First-principles data

Formula & Symmetry & Method & Result \\
\hline
C12H14Br2SiZr & C2/c & r2SCAN+rVV10 & formation energy -0.2 eV per atom \\
Au1 Br5 Cs2 & I4mm & r2SCAN+rVV10 & distance to the next valence band 0.12 eV \\